Relaxed structures from a DFT study of Ge on Sb's site at the Ga core of the 90° Shockley partial in GaSb (F-43m)

They can include metastable forms and reference structures, such as a clean host or a free molecule. Learned potentials proposed many of the starting structures, and made any amorphous part.

The defect in the dipole's cell (Ga288GeSb287, net moment 1 μB), relaxed in r2SCAN:
576
Lattice="21.2393 -21.3152 0.0118 23.7565 21.3152 -0.032 0 0 17.3492" pbc="T T T"
Sb 24.493 -14.665 0.002
Sb 16.975 -14.638 0.007
Ga 19.486 -13.751 0.01
Ga 26.954 -13.721 0.001
Sb 11.88 -11.093 0.019
Sb 19.445 -11.089 0.008
Sb 26.918 -11.079 0
Ga 21.955 -10.209 0.004
Sb 29.426 -7.568 -0.005
Sb 21.983 -7.548 0.006
Ga 24.49 -6.657 0.002
Ga 31.916 -6.705 0.016
Ga 9.3 -6.6 0.01
Ga 16.98 -6.645 -0.001
Sb 31.965 -4.053 0.015
Sb 24.607 -3.996 0.002
Ga 4.16 -3.093 0.008
Ga 19.649 -3.108 -0.001
Ga 27.118 -3.099 -0.007
Sb 19.998 -0.46 -0.002
Sb 3.836 -0.435 0.049
Ga 1.278 0.45 0.012
Sb 22.849 3.104 -0.004
Sb 38.353 3.063 0.002
Sb 15.508 3.225 0.002
Ga 25.374 4.012 -0.005
Ga 40.851 4.018 -0.014
Ga 17.986 4.051 0.001
Sb 33.097 6.606 0.021
Sb 18.062 6.685 0.005
Sb 25.497 6.67 -0.003
Ga 35.628 7.526 -0.008
Ga 20.546 7.565 -0.004
Ga 28.02 7.551 0
Sb 13.119 10.175 -0.017
Sb 20.574 10.212 0.001
Sb 28.062 10.216 -0.004
Ga 15.604 11.041 0.025
Ga 23.061 11.112 -0.009
Ga 30.58 11.104 0.009
Sb 23.027 13.769 -0.012
Sb 30.556 13.774 -0.008
Ga 18.053 14.572 -0.016
Ga 25.521 14.665 -0.015
Sb 25.418 17.323 -0.02
Ga 20.405 18.182 -0.019
Ga 33.073 3.912 0.067
Sb 15.581 13.679 0.066
Ga 34.465 -3.262 0.187
Ga 14.918 0.666 0.333
Sb 34.986 -0.682 0.693
Ga 12.625 0.649 1.351
Sb 37.626 -0.657 1.916
Sb 13.226 -3.864 2.003
Sb 11.87 3.148 2.028
Sb 30.624 -11.104 2.145
Ga 13.172 -6.551 2.095
Ga 15.851 -3.048 2.143
Sb 31.101 -0.499 2.12
Sb 23.721 -0.444 2.149
Ga 26.273 0.46 2.092
Ga 42.531 0.472 2.127
Ga 7.031 4.046 2.109
Ga 14.28 4.141 2.134
Ga 9.412 7.582 2.098
Sb 21.656 17.291 2.148
Ga 24.127 18.196 2.143
Sb 23.8 20.856 2.137
Sb 18.394 -18.194 2.173
Ga 20.887 -17.296 2.175
Sb 20.755 -14.644 2.173
Sb 28.185 -14.629 2.151
Ga 15.659 -13.794 2.177
Ga 23.25 -13.762 2.167
Sb 15.651 -11.105 2.169
Sb 23.202 -11.105 2.168
Ga 33.123 -10.291 2.159
Ga 10.621 -10.155 2.19
Ga 18.176 -10.208 2.178
Ga 25.689 -10.205 2.171
Sb 33.112 -7.664 2.165
Sb 25.713 -7.552 2.17
Sb 10.63 -7.457 2.173
Sb 18.21 -7.535 2.185
Ga 20.739 -6.659 2.177
Ga 28.207 -6.676 2.161
Sb 5.46 -3.964 2.19
Sb 20.861 -3.995 2.182
Sb 28.3 -4.019 2.162
Ga 38.004 -3.272 2.166
Ga 30.795 -3.157 2.186
Ga 23.388 -3.095 2.167
Ga 7.971 -3.019 2.219
Sb 16.396 -0.43 2.237
Ga 5.084 0.442 2.242
Ga 18.89 0.446 2.198
Sb 4.595 3.089 2.168
Sb 19.143 3.101 2.172
Sb 26.633 3.107 2.151
Ga 36.936 3.86 2.164
Ga 21.639 4.001 2.168
Ga 29.204 3.969 2.159
Sb 29.293 6.644 2.16
Sb 36.885 6.57 2.154
Sb 21.759 6.657 2.166
Sb 14.347 6.751 2.169
Ga 31.839 7.508 2.203
Ga 16.842 7.558 2.174
Ga 24.257 7.563 2.165
Sb 16.852 10.19 2.188
Sb 24.303 10.223 2.164
Sb 31.867 10.204 2.176
Ga 19.329 11.087 2.169
Ga 26.808 11.119 2.163
Sb 19.292 13.734 2.167
Sb 26.788 13.782 2.158
Ga 21.766 14.638 2.158
Ga 29.297 14.687 2.164
Ga 35.586 -6.817 2.275
Sb 34.288 3.01 2.29
Sb 35.56 -4.186 2.375
Sb 7.675 -0.356 2.397
Ga 33.548 0.444 2.609
Sb 12.67 -0.386 3.881
Ga 12.074 -2.982 4.226
Sb 41.239 -0.463 4.236
Ga 29.868 0.448 4.241
Ga 38.662 0.452 4.196
Ga 10.667 4.102 4.225
Sb 22.129 -18.206 4.347
Ga 24.606 -17.308 4.345
Sb 16.972 -14.651 4.34
Sb 24.48 -14.659 4.341
Ga 19.485 -13.763 4.34
Ga 26.958 -13.772 4.334
Sb 19.447 -11.101 4.34
Sb 26.905 -11.125 4.335
Ga 29.386 -10.257 4.32
Ga 14.394 -10.159 4.328
Ga 21.957 -10.218 4.338
Sb 21.988 -7.558 4.338
Sb 29.379 -7.624 4.329
Sb 14.41 -7.466 4.302
Ga 31.879 -6.852 4.333
Ga 24.489 -6.658 4.336
Sb 31.88 -4.235 4.33
Sb 24.605 -4.001 4.332
Ga 4.118 -3.121 4.346
Ga 19.617 -3.087 4.348
Ga 27.11 -3.109 4.328
Sb 3.753 -0.463 4.345
Sb 27.378 -0.454 4.302
Ga 1.249 0.456 4.323
Sb 15.432 3.099 4.279
Sb 22.864 3.105 4.332
Sb 38.323 3.096 4.316
Sb 8.199 3.225 4.319
Ga 17.918 3.983 4.335
Ga 25.39 4.007 4.322
Ga 40.848 4.004 4.303
Sb 18.032 6.636 4.341
Sb 10.652 6.731 4.252
Sb 25.512 6.672 4.326
Ga 20.52 7.531 4.333
Ga 35.628 7.51 4.333
Ga 13.124 7.596 4.336
Ga 28.036 7.563 4.325
Sb 13.116 10.219 4.34
Sb 20.558 10.184 4.332
Sb 28.087 10.236 4.326
Ga 23.044 11.093 4.333
Ga 30.61 11.146 4.335
Sb 23.01 13.749 4.328
Sb 30.62 13.834 4.325
Ga 18.054 14.595 4.345
Ga 25.501 14.641 4.324
Sb 25.387 17.297 4.316
Ga 20.412 18.199 4.311
Sb 11.881 -11.104 4.351
Ga 16.956 -6.609 4.352
Ga 9.388 -6.498 4.355
Sb 39.218 -4.072 4.36
Sb 17.044 -3.937 4.362
Sb 9.409 -3.789 4.356
Sb 19.98 -0.44 4.419
Ga 15.152 0.428 4.392
Ga 22.531 0.454 4.356
Sb 30.432 3.064 4.356
Sb 33.091 6.595 4.404
Ga 15.617 11.03 4.366
Sb 15.603 13.657 4.406
Ga 34.289 -3.29 4.541
Ga 33.055 3.899 4.464
Ga 8.782 0.658 4.674
Sb 33.801 -0.696 5.065
Ga 11.06 0.647 5.688
Sb 31.149 -0.671 6.26
Sb 37.673 -0.504 6.43
Ga 42.494 0.455 6.416
Sb 11.816 3.133 6.373
Ga 9.425 7.57 6.441
Sb 18.363 -18.205 6.511
Ga 20.861 -17.309 6.514
Sb 20.74 -14.653 6.515
Sb 28.185 -14.617 6.52
Ga 23.237 -13.771 6.513
Ga 15.706 -13.743 6.508
Sb 15.674 -11.072 6.494
Sb 23.19 -11.114 6.511
Sb 30.629 -11.108 6.487
Ga 33.115 -10.255 6.521
Ga 10.623 -10.167 6.521
Ga 18.197 -10.197 6.507
Ga 25.68 -10.224 6.502
Sb 25.695 -7.573 6.506
Sb 33.108 -7.628 6.529
Sb 10.633 -7.472 6.521
Sb 18.228 -7.534 6.503
Ga 20.753 -6.659 6.506
Ga 28.189 -6.714 6.501
Ga 13.168 -6.555 6.493
Sb 28.251 -4.07 6.503
Sb 5.429 -4.004 6.507
Sb 20.875 -4 6.503
Sb 13.214 -3.864 6.482
Ga 30.741 -3.272 6.479
Ga 37.963 -3.17 6.508
Ga 7.924 -3.05 6.505
Ga 23.401 -3.1 6.503
Sb 23.742 -0.451 6.516
Ga 4.855 0.448 6.546
Ga 26.252 0.478 6.493
Sb 4.593 3.11 6.506
Sb 19.121 3.09 6.507
Sb 26.613 3.121 6.502
Ga 14.299 4.001 6.464
Ga 21.631 3.987 6.497
Ga 29.165 4.006 6.495
Ga 37.043 3.99 6.524
Ga 7.039 4.063 6.517
Sb 21.753 6.648 6.501
Sb 14.326 6.65 6.484
Sb 29.278 6.67 6.504
Sb 36.951 6.659 6.5
Ga 16.812 7.522 6.51
Ga 24.256 7.547 6.496
Ga 31.816 7.546 6.539
Sb 16.84 10.164 6.532
Sb 24.298 10.207 6.498
Sb 31.859 10.226 6.513
Ga 19.323 11.056 6.502
Ga 26.804 11.097 6.495
Sb 19.297 13.702 6.499
Sb 26.775 13.759 6.49
Ga 21.762 14.642 6.495
Ga 29.282 14.652 6.488
Sb 21.656 17.3 6.486
Ga 24.129 18.204 6.485
Sb 23.799 20.866 6.458
Ga 35.595 -6.804 6.579
Sb 35.567 -4.173 6.647
Ga 15.807 -3.011 6.555
Sb 7.335 -0.435 6.607
Ga 18.671 0.449 6.582
Sb 34.521 3.062 6.634
Sb 16.07 -0.352 6.736
Ga 35.243 0.49 6.941
Sb 11.058 -0.416 8.197
Ga 30.133 0.451 8.543
Sb 14.442 -7.513 8.641
Ga 11.71 -3.007 8.553
Sb 27.546 -0.457 8.594
Sb 41.393 -0.467 8.626
Ga 38.908 0.435 8.553
Sb 30.47 3.093 8.635
Ga 10.678 4.083 8.556
Sb 10.643 6.71 8.61
Ga 13.128 7.55 8.649
Sb 22.122 -18.209 8.684
Ga 24.6 -17.313 8.686
Sb 24.488 -14.657 8.681
Sb 16.975 -14.638 8.683
Ga 19.486 -13.751 8.686
Ga 26.955 -13.725 8.679
Sb 11.88 -11.094 8.695
Sb 19.444 -11.089 8.683
Sb 26.919 -11.083 8.675
Ga 14.405 -10.192 8.668
Ga 21.954 -10.208 8.681
Ga 29.411 -10.216 8.657
Sb 29.426 -7.569 8.671
Sb 21.983 -7.548 8.682
Ga 24.49 -6.657 8.677
Ga 31.917 -6.705 8.691
Ga 9.303 -6.62 8.69
Ga 16.981 -6.646 8.676
Sb 31.965 -4.054 8.69
Sb 39.208 -4.102 8.653
Sb 9.21 -3.956 8.692
Sb 17.099 -3.984 8.673
Sb 24.607 -3.995 8.677
Ga 4.15 -3.107 8.691
Ga 19.649 -3.109 8.677
Ga 27.118 -3.098 8.668
Sb 19.996 -0.461 8.682
Ga 1.231 0.447 8.702
Ga 22.512 0.457 8.662
Sb 8.261 3.105 8.658
Sb 22.849 3.104 8.672
Sb 38.352 3.062 8.678
Sb 15.513 3.229 8.675
Ga 33.073 3.912 8.742
Ga 25.374 4.011 8.67
Ga 40.85 4.017 8.663
Ga 17.991 4.053 8.675
Sb 33.097 6.605 8.696
Sb 18.062 6.686 8.679
Sb 25.496 6.668 8.672
Ga 28.019 7.549 8.675
Ga 35.628 7.526 8.667
Ga 20.546 7.564 8.671
Sb 13.122 10.178 8.658
Sb 20.572 10.21 8.676
Sb 28.061 10.213 8.672
Ga 15.606 11.043 8.699
Ga 23.058 11.108 8.666
Ga 30.579 11.099 8.685
Sb 15.582 13.68 8.741
Sb 23.022 13.764 8.663
Sb 30.555 13.768 8.668
Ga 18.053 14.572 8.659
Ga 25.515 14.656 8.661
Sb 25.409 17.313 8.654
Ga 20.404 18.182 8.657
Sb 3.769 -0.452 8.76
Ga 8.589 0.428 8.754
Ga 34.465 -3.262 8.862
Ga 14.944 0.668 9.009
Sb 34.988 -0.682 9.367
Ga 12.649 0.665 9.995
Sb 37.626 -0.658 10.592
Sb 13.218 -3.853 10.686
Sb 11.877 3.153 10.694
Sb 20.754 -14.644 10.85
Sb 28.187 -14.634 10.83
Ga 23.249 -13.761 10.849
Sb 15.651 -11.106 10.845
Sb 23.202 -11.105 10.845
Sb 30.626 -11.109 10.822
Ga 33.124 -10.292 10.835
Ga 25.69 -10.205 10.846
Sb 33.112 -7.666 10.84
Sb 25.713 -7.553 10.844
Ga 28.208 -6.676 10.836
Ga 13.169 -6.544 10.771
Sb 28.301 -4.019 10.837
Ga 38.004 -3.273 10.841
Ga 23.389 -3.094 10.843
Ga 15.846 -3.048 10.82
Sb 31.101 -0.499 10.794
Sb 23.722 -0.444 10.826
Ga 26.274 0.461 10.767
Ga 42.526 0.471 10.815
Sb 4.596 3.088 10.841
Sb 19.142 3.102 10.847
Sb 26.633 3.107 10.826
Ga 36.936 3.86 10.84
Ga 7.035 4.041 10.806
Ga 21.639 4.001 10.844
Ga 29.204 3.969 10.834
Ga 14.287 4.144 10.809
Sb 29.294 6.644 10.836
Sb 36.885 6.57 10.829
Sb 21.759 6.656 10.841
Sb 14.347 6.754 10.844
Ga 9.414 7.577 10.778
Ga 16.843 7.558 10.85
Ga 24.257 7.563 10.84
Sb 24.302 10.222 10.839
Ga 19.328 11.087 10.845
Ga 26.807 11.117 10.838
Sb 19.291 13.733 10.843
Sb 26.787 13.779 10.834
Ga 21.765 14.637 10.834
Ga 29.295 14.684 10.84
Sb 21.655 17.29 10.823
Ga 24.125 18.195 10.822
Sb 23.793 20.855 10.839
Sb 18.393 -18.194 10.852
Ga 20.885 -17.296 10.856
Ga 15.658 -13.795 10.853
Ga 10.621 -10.156 10.868
Ga 18.176 -10.209 10.854
Sb 10.63 -7.458 10.857
Sb 18.21 -7.535 10.861
Ga 35.586 -6.818 10.95
Ga 20.739 -6.66 10.852
Sb 5.455 -3.968 10.87
Sb 20.862 -3.996 10.859
Ga 30.795 -3.157 10.861
Ga 7.964 -3.025 10.907
Sb 16.385 -0.43 10.93
Ga 5.076 0.441 10.915
Ga 18.882 0.448 10.883
Ga 31.839 7.508 10.878
Sb 16.852 10.19 10.863
Sb 31.867 10.204 10.852
Sb 35.56 -4.187 11.05
Sb 34.287 3.01 10.965
Sb 7.668 -0.365 11.096
Ga 33.548 0.444 11.283
Sb 12.602 -0.361 12.542
Ga 12.035 -2.972 12.899
Sb 41.234 -0.465 12.917
Ga 29.869 0.448 12.915
Ga 38.658 0.452 12.874
Ga 10.671 4.074 12.906
Sb 10.647 6.71 12.931
Sb 22.137 -18.207 13.022
Ga 24.62 -17.318 13.031
Sb 16.972 -14.652 13.015
Sb 24.484 -14.667 13.017
Ga 19.485 -13.763 13.016
Ga 26.959 -13.77 13.011
Sb 11.881 -11.104 13.028
Sb 19.448 -11.102 13.015
Sb 26.905 -11.124 13.009
Ga 29.387 -10.258 12.995
Ga 14.393 -10.157 13.003
Ga 21.957 -10.219 13.014
Sb 21.988 -7.559 13.013
Sb 29.38 -7.625 13.004
Sb 14.408 -7.463 12.977
Ga 31.879 -6.852 13.008
Ga 24.49 -6.659 13.01
Ga 16.955 -6.609 13.027
Ga 9.384 -6.483 13.035
Sb 31.88 -4.235 13.004
Sb 39.218 -4.074 13.035
Sb 24.606 -4.002 13.006
Sb 17.042 -3.936 13.038
Ga 4.124 -3.111 13.032
Ga 19.615 -3.087 13.023
Ga 27.111 -3.108 13.002
Sb 27.38 -0.454 12.977
Ga 1.281 0.458 13.01
Ga 22.531 0.454 13.033
Sb 15.43 3.103 12.956
Sb 22.864 3.105 13.008
Sb 30.432 3.064 13.03
Sb 38.322 3.096 12.992
Sb 8.2 3.186 13.005
Ga 17.918 3.983 13.01
Ga 25.39 4.008 12.998
Ga 40.847 4.004 12.98
Sb 18.031 6.637 13.017
Sb 25.513 6.673 13.001
Ga 20.52 7.532 13.008
Ga 35.628 7.51 13.008
Ga 13.118 7.587 13.012
Ga 28.036 7.565 13
Sb 13.112 10.212 13.016
Sb 20.559 10.185 13.008
Sb 28.087 10.239 13.001
Ga 15.614 11.025 13.041
Ga 23.045 11.095 13.008
Ga 30.61 11.15 13.01
Sb 23.014 13.752 13.003
Sb 30.621 13.839 13.002
Ga 18.052 14.593 13.021
Ga 25.505 14.647 13
Sb 25.393 17.303 12.99
Ga 20.411 18.198 12.987
Sb 9.386 -3.774 13.057
Sb 3.797 -0.453 13.05
Sb 19.98 -0.44 13.097
Ga 15.104 0.437 13.071
Ga 33.055 3.899 13.139
Sb 33.091 6.595 13.079
Sb 15.601 13.654 13.081
Ga 34.289 -3.29 13.216
Ga 8.648 0.598 13.453
Sb 33.8 -0.696 13.739
Ga 11.009 0.626 14.419
Sb 31.149 -0.671 14.935
Sb 13.204 -3.854 15.148
Sb 37.667 -0.505 15.105
Ga 42.502 0.456 15.091
Sb 11.819 3.116 15.06
Ga 14.297 4.002 15.142
Ga 9.426 7.567 15.118
Sb 23.813 20.869 15.135
Sb 18.366 -18.205 15.185
Ga 20.867 -17.31 15.188
Sb 20.742 -14.654 15.189
Sb 28.186 -14.613 15.194
Ga 23.24 -13.774 15.187
Ga 15.706 -13.742 15.183
Sb 15.674 -11.071 15.167
Sb 23.19 -11.116 15.186
Sb 30.63 -11.11 15.161
Ga 33.115 -10.256 15.196
Ga 10.622 -10.163 15.196
Ga 18.196 -10.197 15.181
Ga 25.679 -10.222 15.176
Sb 25.695 -7.572 15.18
Sb 33.108 -7.629 15.204
Sb 10.63 -7.467 15.195
Sb 18.229 -7.535 15.177
Ga 20.753 -6.659 15.18
Ga 28.189 -6.714 15.175
Ga 13.164 -6.546 15.164
Sb 28.251 -4.07 15.177
Sb 5.458 -3.969 15.184
Sb 20.875 -4.001 15.176
Ga 30.741 -3.273 15.153
Ga 37.962 -3.171 15.183
Ga 23.401 -3.101 15.177
Ga 15.799 -3.008 15.227
Ga 7.918 -2.868 15.185
Sb 23.746 -0.452 15.189
Ga 5.074 0.414 15.2
Ga 26.255 0.478 15.167
Sb 4.615 3.072 15.175
Sb 19.119 3.091 15.182
Sb 26.614 3.122 15.177
Ga 21.631 3.989 15.172
Ga 29.165 4.007 15.169
Ga 37.042 3.99 15.199
Ga 7.046 4.07 15.197
Sb 14.325 6.65 15.161
Sb 21.755 6.651 15.176
Sb 29.279 6.671 15.178
Sb 36.951 6.658 15.175
Ga 16.811 7.523 15.186
Ga 31.816 7.548 15.214
Ga 24.259 7.551 15.171
Sb 16.84 10.164 15.207
Sb 24.303 10.213 15.172
Sb 31.859 10.229 15.188
Ga 19.323 11.058 15.177
Ga 26.81 11.109 15.17
Sb 19.299 13.704 15.174
Sb 26.787 13.774 15.165
Ga 21.764 14.644 15.169
Ga 29.294 14.684 15.163
Sb 21.66 17.303 15.161
Ga 24.134 18.207 15.159
Ga 35.595 -6.805 15.254
Sb 35.567 -4.174 15.322
Ge 7.384 -0.441 15.305
Ga 18.66 0.451 15.253
Sb 34.521 3.063 15.309
Sb 16.051 -0.347 15.408
Ga 35.24 0.49 15.617
Sb 11.007 -0.433 16.931
Ga 11.706 -3.013 17.23
Ga 38.906 0.436 17.225
Ga 30.133 0.451 17.217
Ga 10.669 4.066 17.236
Ga 24.616 -17.326 17.346
Ga 14.404 -10.19 17.34
Ga 29.411 -10.214 17.329
Sb 14.441 -7.512 17.311
Sb 39.208 -4.102 17.327
Sb 17.097 -3.983 17.341
Sb 9.194 -3.935 17.337
Sb 27.547 -0.457 17.269
Sb 41.391 -0.468 17.296
Ga 8.474 0.367 17.333
Ga 22.514 0.457 17.331
Sb 8.252 3.076 17.326
Sb 30.47 3.093 17.309
Sb 10.637 6.697 17.286
Ga 13.121 7.546 17.326
Sb 22.131 -18.211 17.354
